Task: estimate the r2SCAN+rVV10//rev-vdW-DF2 result for ring-closed CH(SiCl)CHCHCHCH adsorbed on the silicon-terminated (110) face of Mo5Si3 (remark: the same calculation in rev-vdW-DF2 missed its lab check).
Answer: formation energy (gas-phase reference states: HCl, SiH4, CH4, H2) 4.01 eV

Q: What does HISS give for substitutional Cl on the O site in amorphous In-Zn-O (In:Zn = 1:5) (O site with original O–Zn bond lengths of 1.94, 1.94, 2.03 and 2.14 Å, E_F at the CBM, referenced to ½Cl2 and ½O2) (remark: a learned potential made the glass; not checked against measurements; one site in one model; includes a lasting rearrangement of the glass)?
A: The defect formation energy, q = +1 is 0.74 eV.

Task: estimate the DD-PBE0 result for O vacancy in amorphous In–W–O with a cation ratio In:W of 14:1 (site-averaged, E_F at the CBM, relative to ½O2) (remark: a learned potential made the glass; not checked against measurements; single trapped electrons weren't searched, and may be lower in hybrids).
Answer: defect formation energy, q = +2 2.60 eV

Task: estimate the HISS result for V_Ge near the HfO2/Ge(001) interface (7.5 Å inside the Ge at interface 1, the upper (001) face against HfO2, a site bonded to 4 Ge, Fermi level at Ge VBM, with Ge as reservoir) (remark: one site in one model; a nearby site is lower; a lower state of another sort isn't counted; not checked against measurements).
Answer: formation energy (q = 0) 3.63 eV

Q: What does optB88-vdW//rev-vdW-DF2 give for Al(CH3CH(CH2)CH3)Br adsorbed on Al-terminated D023-ZrAl3(110) (remark: the same calculation in rev-vdW-DF2 missed its lab check)?
A: The E_form using solid Al and HBr, CH4 and H2 gases as references is -0.13 eV.

Q: What does rev-vdW-DF2 give for SiH3 on Si-terminated tetragonal MoSi2(112) with 6.5 CH3 nm⁻² preadsorbed (surface cell area 1.24 nm²) (remark: this method missed its lab check on clean surfaces; the surface itself rearranges; the layer has a lower arrangement that the search missed; may include a further rebuilding of the surface)?
A: The formation energy ΔE_f with respect to gaseous SiH4 and H2 is -0.36 eV and the change in adsorption energy relative to the clean surface (positive = weaker binding) is 0.43 eV.

Task: estimate the rev-vdW-DF2 result for Al(CH2CHCH2)I on Al-terminated NiAl(100) (remark: this method missed its lab check).
Answer: E_form using solid Al and CH4, HI and H2 gases as references -0.25 eV

Q: What does r2SCAN+rVV10//rev-vdW-DF2 give for AlI2 on Al-terminated Ni2Al3(10-11) (remark: the same calculation in rev-vdW-DF2 missed its lab check; some starts fell apart, so it may be short-lived)?
A: The reaction energy of formation from solid aluminum, gaseous HI and gaseous H2 is -3.53 eV.

Task: estimate the r2SCAN+rVV10//rev-vdW-DF2 result for Al(CH3CH(CH2)CH3) adsorbed on Al/Cu-terminated θ-CuAl2(101) (remark: the same calculation in rev-vdW-DF2 missed its lab check).
Answer: reaction energy of formation from solid aluminum, gaseous CH4 and gaseous H2 2.17 eV

Q: What does HISS give for F on O's site in amorphous InGaZnO4 (cooled at 3 K/ps) (at an O site originally bonded to Ga at 1.90 Å, Zn at 1.92 Å, Zn at 2.01 Å, In at 2.30 Å, Fermi level at the conduction band minimum, against ½F2 and ½O2) (remark: a learned potential made the glass; not checked against measurements; one site in one model; includes a lasting rearrangement of the glass)?
A: The defect formation energy, q = +1 is -0.08 eV.

Task: estimate the optB88-vdW//rev-vdW-DF2 result for H(ads) on Ru(0001) predosed with Si to 12.6 atoms per nm² (surface cell area 1.59 nm²) (remark: the same calculation in rev-vdW-DF2 missed its lab check on clean surfaces; an adsorbed state may be short-lived; the layer has a lower arrangement that the search missed; the search may have missed a lower arrangement of the layer).
Answer: H2(g)-referenced formation energy -0.56 eV

Q: What does HSE06 give for V_As defect in the interface region of Al2O3 on In0.5Ga0.5As(110) (3.1 Å into the In0.5Ga0.5As from interface 1, the upper (110) face of In0.5Ga0.5As against Al2O3, at a site bonded to 2 Ga + 2 In, Fermi level at the VBM of In0.5Ga0.5As, against grey As) (remark: one site in one model; includes a wider rearrangement of the stack; not checked against measurements)?
A: The formation energy (q = 0) is 1.79 eV.

Task: estimate the HSE06 result for interstitial oxygen near the interface between amorphous Al2O3 and bixbyite In2O3(001) (7.5 Å into the bixbyite In2O3 from interface 1, bonded to 1 In + 2 O at charge +2, bonded to 4 In at charge -2, Fermi level at the VBM of bixbyite In2O3, against O2 molecules) (remark: one site in one model; not converged with the cell's size; not checked against measurements).
Answer: formation energy (q = +2) -0.34 eV

Task: estimate the HISS result for near-interface N_O in an a-SiO2/a-InGaZnO4 stack (2.5 Å into the amorphous InGaZnO4 from interface 1, at a site bonded to 1 Ga + 1 In + 1 Zn, Fermi level at the VBM of amorphous InGaZnO4, against N2 molecules and O2 molecules) (remark: one site in one model; includes a wider rearrangement of the stack; not converged with the cell's size; an unsure charge correction; its depth differs with its charge; not checked against measurements).
Answer: formation energy (q = +5) -6.39 eV

Task: estimate the HISS result for near-interface Zn_Al in an a-Al2O3/a-In3GaZn2O8 stack (1.2 Å into the amorphous Al2O3 from interface 2, at a site bonded to 4 O, Fermi level at the VBM of amorphous In3GaZn2O8, against hcp Zn and fcc Al) (remark: one site in one model; a hybrid's energy for a metal is a doubtful reference; not checked against measurements).
Answer: formation energy (q = +1) 4.69 eV, formation energy (q = 0) 6.16 eV and formation energy (q = -1) 7.27 eV

Task: estimate the r2SCAN+rVV10//rev-vdW-DF2 result for Ta(CH3O)4(NH2)_ad on N-term. ε-TaN(10-11) (remark: the same calculation in rev-vdW-DF2 missed its lab check; a bond is so stretched that an adsorbate may be little more than its pieces; some starts fell apart, so it may be short-lived).
Answer: formation energy relative to Ta(s), CH4(g), H2O(g), NH3(g) and H2(g) -3.65 eV

Task: estimate the HSE06 result for a near-interface O_i at the GaN(0001)/HfO2 interface (0.5 Å into the GaN from interface 1, the Ga face, (0001), of GaN against HfO2, bonded to 4 Ga at charge +1, bonded to 1 Ga + 1 Hf + 1 N at charge 0, Fermi level at the VBM of GaN, against O2 molecules) (remark: one site in one model; not checked against measurements).
Answer: formation energy (q = 0) 0.66 eV

Task: estimate the HSE06+D3(BJ) result for an O vacancy near the interface of a-Al2O3 on ML WSe2 (depth 5.8 Å in a-Al2O3 from interface 1, 4-fold Al-coordinated site, E_F = E_V(1L-WSe2), O2 molecule as reference) (remark: one site in one model; an unsure charge correction; a lower structure may be missing; not checked against measurements).
Answer: formation energy (q = +2) 2.64 eV

Task: estimate the RPBE//rev-vdW-DF2 result for CH3C(O)CHC(CH2)O adsorbed on Al/Cu-terminated η2-CuAl(001) (axes b < c < a) (remark: the same calculation in rev-vdW-DF2 missed its lab check).
Answer: formation energy E_f with respect to gaseous CH4, H2O and H2 4.59 eV

Task: estimate the HISS result for In on Hf's site near the interface of amorphous HfO2 on amorphous InGa3Zn2O8 (0.4 Å into the amorphous HfO2 from interface 1, at a site bonded to 6 O, Fermi level at the VBM of amorphous InGa3Zn2O8, against tetragonal In and hcp Hf) (remark: one site in one model; not converged with the cell's size; a hybrid's energy for a metal is a doubtful reference; not checked against measurements).
Answer: formation energy (q = +1) 5.24 eV

Task: estimate the r2SCAN+rVV10//rev-vdW-DF2 result for SiH3SiH2 adsorbed on Ir(211) precovered with 3.7 Si per nm² (1.09 nm² cell) (remark: the same calculation in rev-vdW-DF2 missed its lab check on clean surfaces; a pose with a barely broken bond is lower; an adsorbed state may be short-lived).
Answer: formation energy ΔE_f with respect to gaseous SiH4 and H2 -0.91 eV

Task: estimate the optB88-vdW//rev-vdW-DF2 result for CoH on Co/Si-terminated CoSi2(110) (remark: the same calculation in rev-vdW-DF2 missed its lab check).
Answer: reaction energy for formation from Co(s) and H2(g) -1.15 eV

Q: What does r2SCAN+rVV10//rev-vdW-DF2 give for adsorbed SiHN(C(CH3)(NCH3))(CH3) on Ni/Si-terminated (010) NiSi (b < a < c) (remark: the same calculation in rev-vdW-DF2 missed its lab check)?
A: The formation energy (gas-phase reference states: CH4, NH3, SiH4, H2) is 2.13 eV.

Task: estimate the HISS result for interstitial C near the interface of nitrided SiO2 on the polar faces of 4H-SiC (0.6 Å into the amorphous SiO2 from interface 2, the C face, (000-1), of 4H-SiC against nitrided SiO2, bonded to 1 C + 1 O at charge +2, bonded to 1 C + 1 O + 1 Si at charge -2, Fermi level at the VBM of 4H-SiC, against graphite) (remark: one site in one model; includes a wider rearrangement of the stack; not checked against measurements).
Answer: formation energy (q = +1) 2.24 eV and formation energy (q = 0) 2.30 eV